DFT results

ThGeO4 (space group I41/amd) was studied in r2SCAN, where its density equals 7.07 g/cm³, its energy above competing phases equals -4 meV/atom and its cohesive energy equals 6.51 eV/atom. In the lab, it shows a density of 7.16 g/cm³ (zircon (β), X-ray density).